InGaZnO4 (amorphous, low density, 5.24 g/cm³), Zn atom (bonded to 3 O; to 4 O without the defect; 2.47 Å from the defect) at an O vacancy holding one H (charge -1; as H on metal; the missing O was bonded to 2 Ga and 2 Zn; nearest metals Ga at 1.8 Å, Zn at 2.5 Å, Ga at 2.9 Å, In at 3.3 Å and Zn at 3.5 Å) by r²SCAN (remark: such values missed their lab check; a learned potential made the glass; it may ionize in a larger cell; metals trap two of the electrons, and in HSE06 such forms are almost never as stable as charge +1; includes a lasting rearrangement of the glass) -> ⁶⁷Zn NMR quadrupolar coupling parameter C_Q 53.0 MHz, quadrupolar asymmetry parameter η_Q 0.44